Simulation summary

formula & case & functional & remark & computed ΔE$_g$ from dopant-induced strain only [eV] \\
\hline
Ga-site-doped GaSb (F-43m) with 5.5×10²⁰ Ge atoms per cm³ (3.12% of that sublattice) & periodically arranged neutral dopants, cell fixed to the undoped r2SCAN+rVV10 one & DFT-r2SCAN & not checked against measurements; rough, as the carriers share unlike valleys & -0.034 \\